Calculated properties

With PET-OMat-S (machine-learned potential), we obtain for Bi at the Ta position (Bi$_{Ta}$) in N$_{4}$TaTi$_{2}$Zr (space group No. 10) (1 of 4 replaced) a substitution energy of 6.01 eV.

With HSE06+D3(BJ), we obtain for Bi$_{4}$OSTe$_{4}$ (space group No. 10) a theoretical band gap of 0.45 eV.